DFT results

r2SCAN+rVV10 predicts that an individual P atom on the (111) surface of Cu has a shortest interatomic distance to Cu at the top of the lowest hopping barrier of 2.17 Å, a height above the topmost atom of the clean surface at the saddle point of the lowest-barrier hop of 1.61 Å, an atoms-in-molecules (AIM) charge at the saddle point of the minimum-barrier hop of -0.33 e and an adatom spin moment magnitude (Hirshfeld) at the lowest-barrier hopping saddle point of 0.00 μB.